Au3 Ba1 Ge1 (P4/nmm) / r²SCAN / permittivity at 633 nm (ε1) -2.1 / permittivity at 633 nm (ε2) 16
WCr2 (Fd-3m) / r²SCAN / permittivity at 633 nm (ε1) 11 / permittivity at 633 nm (ε2) 38
Fe (R-3m) / r²SCAN / permittivity at 633 nm (ε1) -3.7 / permittivity at 633 nm (ε2) 21
Al9 Ir4 Sc11 (Cmmm) / r²SCAN / permittivity at 633 nm (ε1) -1.1 / permittivity at 633 nm (ε2) 19
Al1 Rh3 Ti2 (P-3m1) / r²SCAN / permittivity at 633 nm (ε1) 6.5 / permittivity at 633 nm (ε2) 17
CaMg6Al (Amm2) / r²SCAN / permittivity at 633 nm (ε1) -25 / permittivity at 633 nm (ε2) 16
Ag1 Al7 Zn4 (P-3m1) / r²SCAN / permittivity at 633 nm (ε1) -35 / permittivity at 633 nm (ε2) 29
Sc5 Sn3 (P63/mcm) / r²SCAN / permittivity at 633 nm (ε1) -0.58 / permittivity at 633 nm (ε2) 21
Ir4 Nb1 Zn3 (P4/mmm) / r²SCAN / permittivity at 633 nm (ε1) 14 / permittivity at 633 nm (ε2) 20
Ag4 Ga1 (Fdd2) / r²SCAN / permittivity at 633 nm (ε1) -19 / permittivity at 633 nm (ε2) 17
Mo5 Nb1 (C2/m) / r²SCAN / permittivity at 633 nm (ε1) -1.0 / permittivity at 633 nm (ε2) 30
In3 Tl1 Y4 (P4/mmm) / r²SCAN / permittivity at 633 nm (ε1) -4.7 / permittivity at 633 nm (ε2) 25
HfNb5Mo6 (Immm) / r²SCAN / permittivity at 633 nm (ε1) -3.0 / permittivity at 633 nm (ε2) 20
Ga1 Zr1 (Cmcm) / r²SCAN / permittivity at 633 nm (ε1) 1.7 / permittivity at 633 nm (ε2) 15
Al2 Nb1 Pd1 (P4/mmm) / r²SCAN / permittivity at 633 nm (ε1) 0.86 / permittivity at 633 nm (ε2) 22
Na3 Se6 Ta1 Tl2 (C2/m) / r²SCAN+rVV10 / permittivity at 633 nm (ε1) 3.0 / permittivity at 633 nm (ε2) 4.3
As4 Ca2 Hf1 Ta1 (P2/m) / r²SCAN / permittivity at 633 nm (ε1) 3.9 / permittivity at 633 nm (ε2) 9.2
K1 P1 Tc1 (P4/nmm) / r²SCAN+rVV10 / permittivity at 633 nm (ε1) 1.6 / permittivity at 633 nm (ε2) 4.3
Pd1 Sb2 Sr1 Zn1 (P4/nmm) / r²SCAN / permittivity at 633 nm (ε1) 6.2 / permittivity at 633 nm (ε2) 11
La1 Pt2 (P6/mmm) / r²SCAN / permittivity at 633 nm (ε1) 18 / permittivity at 633 nm (ε2) 24
Gd1 Ni1 (Cmcm) / r²SCAN / permittivity at 633 nm (ε1) -2.7 / permittivity at 633 nm (ε2) 21
Sr3PdZn (P21/m) / r²SCAN / permittivity at 633 nm (ε1) -5.2 / permittivity at 633 nm (ε2) 9.9
Ta3CrAl2C2 (P3m1) / r²SCAN / permittivity at 633 nm (ε1) 3.9 / permittivity at 633 nm (ε2) 20
ZrTiTaNb (F-43m) / r²SCAN / permittivity at 633 nm (ε1) -3.5 / permittivity at 633 nm (ε2) 13